Mn3Si in Fm-3m (+1% uniaxial strain along [111], other dimensions held) was studied in MACE-MPA-0 (machine-learned potential), where its energy relative to the unstrained structure equals 1.064 meV/atom and its uniaxial stress (tension positive) equals 3.089 GPa.

tetragonal TiTa7 in P4/mmm (+1% uniaxial strain along [001]) was studied in EAM (force field), where its energy relative to the unstrained structure equals 0.680 meV/atom and its uniaxial stress (tension positive) equals 1.242 GPa.

rhombohedral Ti2CuAl2 in R3m (-2% uniaxial strain along [0001]) was studied in EAM (force field), where its energy relative to the unstrained structure equals 2.195 meV/atom and its uniaxial stress (tension positive) equals -2.177 GPa.

orthorhombic PF3 in Ama2 (-0.75% biaxial strain in the (100) plane) was studied in rev-vdW-DF2, where its energy relative to the unstrained structure equals 0.581 meV/atom and its mean in-plane stress σ∥ (positive = tensile) equals -0.147 GPa.

hexagonal Ni5Cu in P-6m2 (+1.5% biaxial strain in the (0001) plane, other dimensions held) was studied in SevenNet-l3i5 (machine-learned potential), where its energy relative to the unstrained structure equals 6.287 meV/atom and its mean in-plane stress σ∥ (positive = tensile) equals 5.920 GPa.

Within r2SCAN, orthorhombic MnCo5Tl6 in Cmmm (-1% biaxial strain in the (001) plane) (remark: doubtful) is found to have an energy relative to the unstrained structure of 1.021 meV/atom and a mean in-plane stress σ∥ (positive = tensile) of -0.894 GPa.

tetragonal ordered CdSe0.5Te0.5 in P-4m2 (+3% uniaxial strain along [100], other dimensions held) was studied in Stillinger-Weber (force field), where its energy relative to the unstrained structure equals 6.809 meV/atom and its uniaxial stress (tension positive) equals 2.328 GPa.

Within MACE-MPA-0+D3(BJ) (machine-learned potential), monoclinic ordered Zr0.5Ti0.5S2 in P2/m (+3% biaxial strain in the (100) plane, other dimensions held) is found to have an energy relative to the unstrained structure of 20.15 meV/atom and a mean in-plane stress σ∥ (positive = tensile) of 4.866 GPa.